DFT results

Compound; Space group; Case; Theory; Remark; Result
Nb4Pb2Sr2BaO15; P3m1, #156; -; HSE06; -; volume per atom 14 Å3/atom
ZrFe2SrO6 (010) surface; Pmn21, #31; 11.0 Å film; HSE06; "not the ground state; doubtful: the cells may be in different spin or electronic states, so their differences needn't come from the stated change"; net spin moment 0.8 μB/atom